{"formula": "Re", "sg": "P63/mmc", "case": "dissolved Au", "xc": "optB86b-vdW on r2SCAN geometries", "remark": "the same calculation in r2SCAN missed its lab check on differences between solutes", "Q_vac (equilibrium, from the most stable site) [eV]": 4.92}